First-principles data

ThRhAl in No. 189 | r2SCAN | elastic constant C11: 165 GPa | elastic constant C12: 82.2 GPa | elastic constant C13: 110 GPa | elastic constant C33: 206 GPa | elastic constant C44: 52.3 GPa
ScCu4Ga2 in No. 166 | r2SCAN | elastic constant C11: 207 GPa | elastic constant C12: 86.6 GPa | elastic constant C13: 72.4 GPa | elastic constant C33: 130 GPa | elastic constant C44: 26.4 GPa | elastic constant C14: 40.7 GPa